Simulation summary

CrSCl (space group Pmmn) | r²SCAN+rVV10 | volume 20 Å³/atom
Y₅Si₃H (space group P6₃/mcm) | DFT-r2SCAN | elongation of the equilibrium shape 1 | flatness of the equilibrium shape 1.27 | share of the equilibrium shape on its main form of face 34 % | mean surface energy of the equilibrium shape 1.26 J/m² | formation energy of a 5 nm particle -0.587 eV per atom | sphericity of the equilibrium shape 0.96
LiInSeS (space group C2/m) | DFT-HSE06 | theoretical least direct gap 2.57 eV
Y₂FeTiO₆ (space group P2₁/c) | DFT-r2SCAN | largest atomic moment 3.37 μB | magnetisation 0.00 T | lead of parallel spins over the best other order -7 meV per magnetic atom
LiYC (space group P4₂/mmc), no spin | DFT-r2SCAN | density 3.61 g/cm³ | cohesive energy 4.56 eV/atom
BeRh2O4 (space group Fd-3m) | DFT-r2SCAN | shear modulus 104 GPa | Young's modulus 270 GPa
TiCrFe₂Sb₂ (space group I4̄2d) | DFT-PBEsol | volume 16 Å³/atom
Zr₂AuN (space group Cmcm), (1 5 0) slab | DFT-r2SCAN | surface energy 1.6 J/m2
HfTi2N2 (space group Immm) | DFT-r2SCAN | shear modulus 142 GPa | Young's modulus 348 GPa
Ni24OsSi7 (space group Pm-3m) | DFT-PBEsol | volume 10 Å³/atom
Li₄NiFeSc₄O₁₀ (space group C2/c), neutral Ni vacancy, Ni-rich | r²SCAN+U | defect formation energy 0.5 eV
Ca3O(CO4) (space group Pnma) | DFT-r2SCAN | energy of formation -2.7 eV/atom
SiTeSe (space group C2/m) | r²SCAN+rVV10 | theoretical band gap 1.0 eV
Cd₈Sb₂Te₅ (space group C2/c) | G₀W₀@r²SCAN (with r²SCAN's spin-orbit coupling added) | theoretical least direct gap by G0W0 with spin-orbit coupling 0.79 eV | theoretical excess of the least direct gap over the band gap by G0W0 with spin-orbit coupling 0.00 eV
Rb₃TlSn₄O₆ (space group R3) | DFT-r2SCAN | energy of formation -1.4 eV/atom
Zr4SiC3 (space group P63/mmc) | DFT-r2SCAN | density 6.06 g/cm³ | energy above competing phases 54 meV/atom | cohesive energy 7.23 eV/atom | states at Fermi level 0.24 per eV per atom